Simulation summary

With r2SCAN+rVV10, we obtain for AgTiTe₃ (P2₁/m) a states at the Fermi level of 0.35 per eV per atom.

Calculations on WMoC2 (Pmm2) with r²SCAN yield a nearest neighbours (W–C) of 2.19 Å and a nearest neighbours (Mo–C) of 2.20 Å.

With r²SCAN, we obtain for Mn₂CuSn₂ (Pmma) an elastic constant (C11) of 166 GPa, an elastic constant (C12) of 25.9 GPa, an elastic constant (C13) of 40.6 GPa, an elastic constant (C22) of 144 GPa, an elastic constant (C23) of 49.4 GPa and an elastic constant (C33) of 141 GPa.

Calculations on TiNiAl (P6̄2m) with r²SCAN yield a shear modulus of 77.0 GPa, a Young's modulus of 199 GPa, a Poisson ratio of 0.29, a density of 5.33 g/cm³, a hydrostatic bulk modulus of 156 GPa and a universal anisotropy index of 1.5.

Calculations on Fe₂Co₁₃ (P1̄) with r²SCAN yield a states at the Fermi level per eV per atom of its element (Fe 3d) of 0.52 and a states at the Fermi level per eV per atom of its element (Co 3d) of 0.58.

Calculations on phenacite-type LiZnAsO₄ with r2SCAN shifted to the HSE06 gap yield a refractive index at long wavelengths of 1.67, an electronic permittivity of 2.79, a refractive index at 589 nm of 1.69, a birefringence at long wavelengths of 0.016, a birefringence at 589 nm of 0.016 and a Abbe number of 50.

With r²SCAN, we obtain for ScAu₄In (C2/m) an elastic constant (C44) of 46.9 GPa, an elastic constant (C55) of 31.8 GPa, an elastic constant (C66) of 45.9 GPa, an elastic constant (C15) of 12.9 GPa, an elastic constant (C25) of -3.8 GPa and an elastic constant (C35) of 16.3 GPa.

Calculations on Nb2PdSe4S2 (C2/m) with r2SCAN+rVV10 yield an interband ε2 (3 eV) of 12 and an interband ε2 (5 eV) of 9.9.